Calculations on tetragonal ScCd2VO6 in P4/mmm with PBEsol (remark: doubtful) yield a density of states within about 0.2 eV of the Fermi level of 0.052 states/eV per atom.
With PBEsol, we obtain for hexagonal Au2AgIn in P-6m2 a density of 12.15 g/cm³ and a mean distance from the In site to its 6 nearest neighbours of 2.803 Å.